Computed values

crystal	case	method	remark	preferred charge state in the p-type limit (Fermi level at the In0.5Ga0.5As VBM) [e]	lowest-energy charge state with the Fermi level at the In0.5Ga0.5As CBM [e]
F-decorated dangling bond on an As atom bonded to two Ga and one In near the interface between Al2O3 and the In0.5Ga0.5As(110) substrate	1.0 Å into the In0.5Ga0.5As from interface 2, the lower (110) face of In0.5Ga0.5As against Al2O3	TASK	one site in one model; shallow levels aren't counted; a lower structure may be missing; the passivant also bonds to other atoms; the passivant doesn't stay bonded at the defect; the defect moves or rebonds away from this site	0.00	-2